DFT results

CdPbO2, isolated sheet, under an in-plane biaxial strain of -1% by PBEsol (remark: doubtful) => ionization energy 4.0 eV
AsVSe4 [P-6m2] by PBE+D3(BJ) => spin polarization near E_F -26.23 %, maximum spin magnetic moment on a single atom 0.913 μ_B